First-principles data

With DFT-PBEsol, we obtain for SrAgIn in P-62m a lowest optical-branch frequency at the BZ center (negative for an imaginary mode) of 60.62 cm⁻¹.

With DFT-PBEsol, we obtain for Au2InBi in P4/mmm a lowest optical-branch frequency at the BZ center (negative for an imaginary mode) of 20.75 cm⁻¹.

With MACE-MPA-0 (machine-learned potential), we obtain for Sc4IrCoFe2 in R-3m a lowest optical-branch frequency at the BZ center (negative for an imaginary mode) of 105.7 cm⁻¹.

Calculations on BaZn2O3 in Immm with vdW-DF-cx yield a lowest optical-branch frequency at the BZ center (negative for an imaginary mode) of 94.45 cm⁻¹.

Calculations on Hf4CoSe8 in C2/m with PET-OMat-S (machine-learned potential) yield a lowest optical-branch frequency at the BZ center (negative for an imaginary mode) of 67.41 cm⁻¹.

With SevenNet-l3i5 (machine-learned potential), we obtain for BaTaAs2 in P63/mmc a lowest optical-branch frequency at the BZ center (negative for an imaginary mode) of 38.94 cm⁻¹.

With MACE-MPA-0 (machine-learned potential), we obtain for B5AlN4As2 in R3 a lowest optical-branch frequency at the BZ center (negative for an imaginary mode) of 168.5 cm⁻¹.

Calculations on V6AgSe8 in R-3 with SevenNet-l3i5 (machine-learned potential) yield a lowest optical-branch frequency at the BZ center (negative for an imaginary mode) of -31.98 cm⁻¹.

With DFT-PBEsol, we obtain for Li2SnO3 (lithium stannate) in Cmc21 a lowest optical-branch frequency at the BZ center (negative for an imaginary mode) of 97.39 cm⁻¹, a mean electronic dielectric constant ε_∞ of 3.609 and a direction-averaged n(0) of 1.900.

Calculations on CoNi5Ir in I4mm with PET-OMat-S (machine-learned potential) yield a lowest optical-branch frequency at the BZ center (negative for an imaginary mode) of 79.67 cm⁻¹.

Calculations on Sc2Rh4ZnSn in R-3m with DFT-PBEsol yield a lowest optical-branch frequency at the BZ center (negative for an imaginary mode) of 114.0 cm⁻¹.

Calculations on Ba6SnO8 in Fm-3m with SevenNet-l3i5 (machine-learned potential) yield a lowest optical-branch frequency at the BZ center (negative for an imaginary mode) of 41.23 cm⁻¹.

With MEAM (force field), we obtain for MnNi5 in Cmmm a lowest optical-branch frequency at the BZ center (negative for an imaginary mode) of 181.2 cm⁻¹.

Calculations on Sr2NiH4 in I4/mmm with SevenNet-l3i5+D3(BJ) (machine-learned potential) yield a lowest optical-branch frequency at the BZ center (negative for an imaginary mode) of 81.21 cm⁻¹.

With DFT-HSE06, we obtain for CaAuHg3 in I4mm a lowest optical-branch frequency at the BZ center (negative for an imaginary mode) of 32.24 cm⁻¹.

Calculations on Li2SnSTe2 in P3m1 with DFT-PBEsol yield a lowest optical-branch frequency at the BZ center (negative for an imaginary mode) of 47.30 cm⁻¹.

With MACE-MPA-0 (machine-learned potential), we obtain for Ta5Mo3N8 in Amm2 a lowest optical-branch frequency at the BZ center (negative for an imaginary mode) of -62.88 cm⁻¹.

With MACE-MPA-0 (machine-learned potential), we obtain for FeCo4Sn in C2/m a lowest optical-branch frequency at the BZ center (negative for an imaginary mode) of 111.2 cm⁻¹.

With DFT-PBEsol, we obtain for Ag2ZnSnSTe3 in Cm a lowest optical-branch frequency at the BZ center (negative for an imaginary mode) of 31.89 cm⁻¹, a R at 589 nm of 29.22 %, a refractive index at a wavelength of 589 nm of 3.144, a 589 nm extinction coefficient of 0.772, a refractive index at a wavelength of 193 nm of 1.461 and a 193 nm extinction coefficient of 2.082.

Calculations on Al2PAs in P-4m2 (on the lattice of Ga2PAs) with DFT-PBEsol yield a lowest optical-branch frequency at the BZ center (negative for an imaginary mode) of 81.88 cm⁻¹.

With DFT-HSE06, we obtain for P2O2Te in I4/mmm a lowest optical-branch frequency at the BZ center (negative for an imaginary mode) of -473.2 cm⁻¹.

Calculations on CO2 in P42/mnm (at 1 GPa) with rev-vdW-DF2 yield a lowest optical-branch frequency at the BZ center (negative for an imaginary mode) of 111.4 cm⁻¹.

Calculations on Ba4AsTe3 in Pm-3m with PET-MAD-S 1.6 (machine-learned potential) yield a lowest optical-branch frequency at the BZ center (negative for an imaginary mode) of 45.38 cm⁻¹.

With PET-OMat-S (machine-learned potential), we obtain for Co2Ag2Ru in I4mm a lowest optical-branch frequency at the BZ center (negative for an imaginary mode) of 73.91 cm⁻¹.

Calculations on La2N3 in P-3m1 with DFT-r2SCAN yield a lowest optical-branch frequency at the BZ center (negative for an imaginary mode) of 67.49 cm⁻¹.

With DFT-r2SCAN, we obtain for Rb2FeSe2O6 in R-3m a lowest optical-branch frequency at the BZ center (negative for an imaginary mode) of -576.1 cm⁻¹.

With PET-OMAD-S (machine-learned potential), we obtain for TaNbRh6 in P4/mmm a lowest optical-branch frequency at the BZ center (negative for an imaginary mode) of 123.5 cm⁻¹.

Calculations on In8Pb3 in C2/m with PET-OMAD-S (machine-learned potential) (remark: doubtful: it relaxed to a cell whose proportions differ from the given one's by over 8%) yield a lowest optical-branch frequency at the BZ center (negative for an imaginary mode) of 23.01 cm⁻¹.

Calculations on Ba5Bi2OTe in P4/mmm with DFT-PBEsol yield a lowest optical-branch frequency at the BZ center (negative for an imaginary mode) of -61.88 cm⁻¹.

With SevenNet-0 (machine-learned potential), we obtain for IrHgSe4 in P2/m a lowest optical-branch frequency at the BZ center (negative for an imaginary mode) of 34.46 cm⁻¹.

With WC, we obtain for antiperovskite Ba3SnO a lowest optical-branch frequency at the BZ center (negative for an imaginary mode) of 44.50 cm⁻¹.

With MACE-MPA-0 (machine-learned potential), we obtain for CaSbAsO6 in P312 a lowest optical-branch frequency at the BZ center (negative for an imaginary mode) of 159.1 cm⁻¹.